Formula, System, Functional, Remark, Result
(2×1)-reconstructed Si(001) slab with the remaining surface sites capped by Cl atoms, "reaction SnCl2(g) → SnCl2* (addition to dangling bonds; the Sn atom bridges the two sites) at the two atoms of one dimer (bare Ge and bare Ge), 2.36 nm² supercell", r2SCAN+rVV10, not checked against measurements, energy of reaction from isolated reactants to product -1.12 eV
the reaction Al(CH3)F2* → Al(CH3)F* + F* on Rh(100), -, optB88-vdW//rev-vdW-DF2, this method puts whole depositions too far uphill, ΔE_rxn (species adsorbed separately) 0.66 eV
otherwise hydrogen-covered germanium (001)-(2×1) surface, "reaction C2H5* → H* + C2H4(g) (β-hydride elimination; the group's β H atom goes to the Ge atom that bore the alkyl) at the two atoms of one dimer (Ge-C2H5 and Ge-H), 2.56 nm² surface cell", ωB97M-V//r2SCAN+rVV10, not checked against measurements; other bonds change too, "E_rxn to fully separated products 2.80 eV; ΔE(ads. products), pre-desorption reaction energy 2.60 eV; E_des (product) 0.20 eV"
dissociation of adsorbed SiH3CH3 into adsorbed CH3 and SiH3 on the Si-terminated NbSi2(10-12) surface precovered with 13.7 silicon atoms per nm², surface cell area 1.53 nm², rev-vdW-DF2, "not checked against measurements; the surface itself rearranges; the layer rearranges into a higher form than its reference, and a lower one may exist; the layer has a lower arrangement that the search missed", ΔE_rxn (species adsorbed separately) -0.90 eV
decomposition of adsorbed Si2H6 to adsorbed SiH3SiH2 and adsorbed H on silicon-terminated C54 TiSi2(111) with 5.9 preadsorbed iodine atoms per square nanometer, surface cell area 1.36 nm², optB88-vdW//rev-vdW-DF2, "not checked against measurements; the surface itself rearranges; the layer rearranges into a higher form than its reference, and a lower one may exist; the layer has a lower arrangement that the search missed", ΔE_rxn (species adsorbed separately) -0.06 eV
"a-Si2N2O slab carrying 1.7 NH2, 3.4 OH and 3.4 NH per nm² of surface", "etch step (*O)SiF3 + H2O(g) → *OH + SiF3(OH)(g) (H2O breaking the last Si-O back bond; once the site has reacted with 2 HF; the site also has a dative bond to *NH2), the Si atom with initial neighbours F 1.64 Å, F 1.64 Å, F 1.67 Å, N 1.74 Å, O 1.77 Å, cleaving its 1.77 Å bond, 1.18 nm² slab cell", rev-vdW-DF2//r2SCAN+rVV10, "not checked against measurements; its edge-sharing tetrahedra may be unusually reactive; one patch of a glass that a learned potential made; one site of one small amorphous model; other bonds change too; the reference surface relaxed to a lower form; the surface is metastable, as it has a lower form", relative energy of the separated products (separated reactants = 0) 0.05 eV; final-state energy relative to the separated reactants (products still adsorbed) -0.61 eV; energy required to desorb the volatile reaction product 0.66 eV
H2O* + Cl* → HCl* + OH* step on the (101) facet of θ-phase CuAl2 with Al/Cu termination, -, optB88-vdW//rev-vdW-DF2, not checked against measurements, ΔE_rxn (species adsorbed separately) 0.60 eV
elementary step NH3* + O* → NH2* + OH* on Al/Ru-terminated RuAl(110), -, r2SCAN+rVV10//rev-vdW-DF2, not checked against measurements; the slab's lower magnetic state isn't used, ΔE_rxn (species adsorbed separately) 0.44 eV
the reaction Ni(Cp)* → Ni* + (Cp)* on Al-terminated NiAl(100), -, optB88-vdW//rev-vdW-DF2, this method puts whole depositions too far uphill, ΔE_rxn (species adsorbed separately) -0.15 eV
clean GaAs(111)B-2×2, "reaction SiH4(g) → SiH3* + H* (dissociative adsorption) at two atoms of one trimer (bare As and bare As), 1.66 nm² cell", r2SCAN+rVV10, not checked against measurements; other bonds change too, energy of the product relative to the separated reactants 1.23 eV
clean InN(10-10), "reaction SiH4(g) → SiH3* + H* (dissociative adsorption; SiH3 goes to the In atom and H to the N atom) at two top atoms that face each other across a trough (bare In and bare N), 1.61 nm² cell", RPBE//r2SCAN+rVV10, not checked against measurements; other bonds change too; the product isn't quite the equation's, energy of the product relative to the separated reactants -0.41 eV
the reaction Ru(C2H5)Cp(CO)2* + H* → RuCp(CO)2* + C2H6* on Ru(10-11), -, RPBE//rev-vdW-DF2, this method puts whole depositions too far uphill, ΔE_rxn (species adsorbed separately) -1.37 eV
vitreous LaAlO3, "reaction La-O + HCl → La-Cl + H-O of one molecule with one La-O bond, one representative bond of length 2.43 Å between the attacked La (bound to 8 O) and the departing O (bound to 4 La, at 103°, 105° and 110° to the bond)", r2SCAN on r2SCAN+rVV10 geometries, the same calculation in r2SCAN+rVV10 missed its lab check on reaction energies; a learned potential made the glass; other bonds change too; the search is unsure in glasses with a metal; the molecule falls apart with no barrier; the attacked bond doesn't fully break; includes a lasting rearrangement of the glass, reaction energy relative to the gas-phase molecule and the pristine glass (negative = exothermic) 0.03 eV
otherwise clean InAs(110), "reaction C2H5* + H* → C2H6(g) (recombinative desorption) at two bonded surface atoms (In-C2H5 and As-H), 1.57 nm² cell", RPBE//r2SCAN+rVV10, not checked against measurements, "E_rxn to fully separated products -0.96 eV; ΔE(ads. products), pre-desorption reaction energy -0.80 eV; E_des (product) -0.16 eV"
hexagonal La2O3(0001) with no adsorbates, "etch step *La + *OH + HF(g) → *La-F + H2O(g) (HF turning OH into H2O; once the site has reacted with 1 HF), 1.20 nm² surface cell", RPBE//r2SCAN+rVV10, not checked against measurements; other bonds change too, ΔE_r for the most favorable site identified (isolated reactants → isolated products) -0.87 eV
SiCl2CH2CHCH2* dissociation to SiClCH2CHCH2* + Cl* on the CoSi2(110) surface exposing both Co and Si, -, r2SCAN+rVV10//rev-vdW-DF2, not checked against measurements; the surface itself rearranges, ΔE_rxn (species adsorbed separately) 0.03 eV
Si(111) with one Cl on each top Si atom, "etch step (*Si)3SiCl + Br2(g) → (*Si)2SiBrCl + *SiBr (Br2 breaking the Si-Si back bond), 1.15 nm² surface cell", RPBE//r2SCAN+rVV10, "not checked against measurements; a ligand bridges two atoms, which the equation doesn't show; other bonds change too", E(product) − E(separated reactants) 4.34 eV
CH3CC* dissociation to CH2CC* + H* on the Ti5Si3(0001) surface exposing both Si and Ti, -, RPBE//rev-vdW-DF2, not checked against measurements; the program warned about an electronic state, ΔE_rxn (species adsorbed separately) 0.03 eV
bare amorphous Al2O3, "ligand transfer O* + COF2 → O-COF* + F*, which hands F to a top Al atom (originally bonded to 3 O), 1.11 nm² cell", RPBE//r2SCAN+rVV10, not checked against measurements; a halogen has also taken the site of a surface O; one patch of a glass that a learned potential made, "best-site reaction energy, ΔE_r, with the separated reactants as the zero of energy -2.33 eV"
ML MoS2 with 1/16 of its upper-layer S sites vacant, "etch step XeF2(g) → F (held as an anion, near the surface but with no covalent bond to it) + F (on 3 Mo) + Xe (near the surface, with no covalent bond to it) (XeF2 breaking its Xe-F bond), 1.40 nm² surface cell", rev-vdW-DF2//r2SCAN+rVV10, not checked against measurements, E(product) − E(separated reactants) -1.87 eV
fluorinated β-phase Ga2O3(010) with 11.6 F per square nanometre, "ligand transfer F* + Zn(CH3)2 → CH3* + ZnF(CH3), which hands CH3 to a top Ga atom (originally bonded to 3 F and 2 O), 1.37 nm² surface cell", HSE06-D3(BJ)//r2SCAN+rVV10, "not checked against measurements; the surface is metastable, as it has a lower form", "E(adsorbed products) − E(separated reactants) -1.73 eV; net reaction energy including product desorption, relative to the separated reactants, for the lowest-energy surface form found -0.38 eV"
vitreous Zn2SiO4, "reaction Si-O + HCl → Si-Cl + H-O of one molecule with one Si-O bond, one site chosen for a low-lying TS, bond length 1.65 Å, attacked Si neighbors: 4 O, leaving O neighbors: 1 Si + 3 Zn, angles to the bond: 89°, 121°, 123°", r2SCAN on r2SCAN+rVV10 geometries, the same calculation in r2SCAN+rVV10 missed its lab check on reaction energies; a learned potential made the glass; other bonds change too; the search is unsure in glasses with a metal; the molecule splits at another bond first; the attacked bond doesn't fully break, reaction energy relative to the gas-phase molecule and the pristine glass (negative = exothermic) 1.06 eV
the reaction CH3C(CH2)NC(CH2)NCH(CH2)CH2* → CH2CH(CH2)NC(CH2)NC(CH2)CH2* + H* on Ni/Si-terminated NiSi(010) (axes b < a < c), -, optB88-vdW//rev-vdW-DF2, not checked against measurements, ΔE_rxn (species adsorbed separately) -0.14 eV
HCOOH* dissociation to COOH* + H* on C6H6/Mo(110) with 1.7 C6H6 species/nm², surface cell area 1.75 nm², optB88-vdW//rev-vdW-DF2, not checked against measurements, ΔE_rxn (species adsorbed separately) -0.44 eV